Calculations on AuLaPdY (F-43m, #216) (in the unit cell of LaYIrPd) with DFT (r2SCAN) yield a mean nearest-neighbour (NN) spacing of 3.066 angstrom and an avg. NN distance at the Au site (8 neighbors) of 3.066 angstrom.

Calculations on GaSb3Se4Te2 (R3m, #160) (+0.8% (0001) biaxial strain) with r2SCAN+rVV10 yield an a of 4.073 angstrom, a lattice parameter c of 57.69 angstrom, a theoretical density of 6.048 g/cm3, a mean nearest-neighbour (NN) spacing of 2.813 angstrom, a shortest Se nearest-neighbour distance of 2.612 angstrom and a longest Se bond length in the first coordination shell of 2.802 angstrom.

With DFT (LDA), we obtain for LiCu2BiS4 (I-42m) (+1.5% biaxial strain in the (001) plane) a mean density of states in a window of roughly ±0.2 eV centred on EF of 0.450 states/eV per atom.

Calculations on CaGaTi (P4/nmm, #129) with WC yield a mean atomic volume of 22.5 Å³/atom.

Calculations on PtGe2 (Pnnm) (+3.6% uniaxial strain along [001], other dimensions held) with DFT (PBEsol) yield a min. optical phonon freq. at Γ (imag. as negative) of 73.86 cm⁻¹.

With DFT (r2SCAN), we obtain for As2GaIn2Sb (P3m1, #156) a mean density of states in a window of roughly ±0.2 eV centred on EF of 0.047 states/eV per atom.

Calculations on ordered Ga0.25Al0.75P0.5Sb0.5 (P-4m2, #115) (+2% uniaxial strain parallel to [001]) with DFT (r2SCAN) (remark: doubtful) yield an ε∞ (isotropic average) of 9.739 and a direction-averaged n(0) of 3.121.

With DFT (PBEsol), we obtain for LiZr3 (P6_3/mmc, #194) a mean atomic volume of 20.5 Å³/atom.

Calculations on Pt3Rh (I4/mmm, #139) with DFT (PBEsol) yield a basal-plane ρe-ph at 300 K of 9.062 uOhm cm, a ρc (phonon-limited, 300 K) of 11.13 uOhm cm, an electron-phonon coupling strength λ of 0.528 and a mean free path of electrons at 300 K of 4.596 nm.

With PET-OMAD-S (machine-learned potential), we obtain for PbSnTe4Zn2 (I-4, #82) a min. optical phonon freq. at Γ (imag. as negative) of 29.35 cm⁻¹.

Calculations on Ca3O4Zn (Cmmm, #65) (-2.4% strain along the [001] axis, no transverse cell relaxation) with DFT (r2SCAN) (remark: without LO-TO splitting) yield a highest phonon wavenumber at q = 0 (without LO–TO splitting) of 545 cm⁻¹.

With SOGGA, we obtain for MoP2Ti (P-3m1, #164) an E_f of -0.98 eV per atom.

With DFT (LDA), we obtain for AuCMo2 (P6_3/mmc, #194) a mean density of states in a window of roughly ±0.2 eV centred on EF of 0.603 states/eV per atom.

With PET-OMAD-S (machine-learned potential), we obtain for Mg2ZnCd3Se4Te2 (P1) a K0 of 46 GPa.

With PET-MAD-S 1.6 (machine-learned potential), we obtain for S8SnTiWZr (P-1, #2) an E_f of -1.09 eV per atom.

Calculations on TiMn2Ga (Fm-3m) (-1.2% biaxial strain in the (001) plane) with DFT (PBEsol) yield a mean density of states in a window of roughly ±0.2 eV centred on EF of 0.549 states/eV per atom, a ⟨vF⟩ of 1.948 10⁵ m/s, an electron spin polarization in an energy window around EF of -84.01 %, a largest single-site spin moment (m_max) of 1.748 Bohr magnetons, an energy difference ΔE with respect to the unstrained lattice of 2.792 meV per atom and an average of the two in-plane principal stresses (tension taken as positive) of -2.966 GPa.